Simulation summary

1. monoclinic HfO2 [P21/c], Tc on Hf's site, charge -2, spin 1/2, about C1 symmetry, nucleus: O with 2 Hf at 2.00 to 2.03 Å and 1 Tc at 2.07 Å, 2.07 Å from the atom with the most spin: DFT-HSE06 isotropic hyperfine parameter a for ¹⁷O 1.67 MHz, anisotropic ¹⁷O hyperfine coupling constant b (A∥ = a + 2b) -4.19 MHz, nuclear quadrupole coupling constant of ¹⁷O -1.77 MHz, electric field gradient asymmetry parameter 0.88, net unpaired spin inside the atomic Voronoi polyhedron 0.029 electrons, integrated p spin density inside the atomic PAW sphere 0.009 electrons
2. α-Al2O3 [R-3c], Tc-on-Al substitution (TcAl), charge -1, spin 1/2, about C3 symmetry, nucleus: O with 3 Al at 1.79 to 1.92 Å and 1 Tc at 2.07 Å, 2.07 Å from the atom with the most spin, mean of 3 alike: DD-PBE0 on HSE06 geometries isotropic hyperfine parameter a for ¹⁷O -2.30 MHz, anisotropic ¹⁷O hyperfine coupling constant b (A∥ = a + 2b) -3.28 MHz, nuclear quadrupole coupling constant of ¹⁷O 2.19 MHz, net unpaired spin inside the atomic Voronoi polyhedron 0.025 electrons
3. monoclinic ZrO2, Sc–H defect pair (Sc_Zr–H_i), charge +1, spin 1/2, about C1 symmetry, nucleus: O with 3 Zr at 2.02 to 2.24 Å, 2.77 Å from the atom with the most spin: DFT-HSE06 (remark: a lower, rearranged state exists) isotropic hyperfine parameter a for ¹⁷O -8.40 MHz, anisotropic ¹⁷O hyperfine coupling constant b (A∥ = a + 2b) -8.32 MHz, nuclear quadrupole coupling constant of ¹⁷O -0.88 MHz, electric field gradient asymmetry parameter 0.14, net unpaired spin inside the atomic Voronoi polyhedron 0.047 electrons, l = 0 projected spin population in the atom's PAW sphere 0.001 electrons
4. ZrHfO4 [Pc], N–Sr defect pair (NO–SrHf), polar orthorhombic phase, Hf and Zr in alternate (001) planes, charge +2, spin 1/2, on the O site with 2 Hf and 1 Zr at a mean 2.11 Å, about C1 symmetry, nucleus: O with 1 N at 1.35 Å, 2 Hf at 2.35 Å and 2 Zr at 2.48 to 2.51 Å, 1.35 Å from the atom with the most spin: DFT-HSE06 isotropic hyperfine parameter a for ¹⁷O -18.6 MHz, anisotropic ¹⁷O hyperfine coupling constant b (A∥ = a + 2b) -30.6 MHz, nuclear quadrupole coupling constant of ¹⁷O -11.7 MHz, electric field gradient asymmetry parameter 0.28, net unpaired spin inside the atomic Voronoi polyhedron 0.162 electrons, l = 0 projected spin population in the atom's PAW sphere 0.003 electrons
5. monoclinic Ga2O3, Ti–Zn defect pair (TiGa–ZnGa), charge +1, spin 1/2, on the Ga site with 4 O at a mean 1.84 Å and the Ga site with 6 O at a mean 2.00 Å, about C1 symmetry, nucleus: O with 2 Ga at 1.91 to 2.04 Å and 1 Zn at 1.99 Å, with the most spin: DFT-HSE06 isotropic hyperfine parameter a for ¹⁷O -68.1 MHz, anisotropic ¹⁷O hyperfine coupling constant b (A∥ = a + 2b) -113 MHz, nuclear quadrupole coupling constant of ¹⁷O -9.91 MHz, electric field gradient asymmetry parameter 0.30, net unpaired spin inside the atomic Voronoi polyhedron 0.727 electrons, l = 0 projected spin population in the atom's PAW sphere 0.014 electrons